First-principles data

Crystal	Symmetry	Method	E_CBM − E(Ce³⁺ 5d) [eV]
NaLiCa2Lu2Si2O8F4	I4_1/acd	r2SCAN+U, at the excited state's structure	1.62
takedaite (Ca3(BO3)2)	-	r2SCAN+U, at the excited state's structure	1.36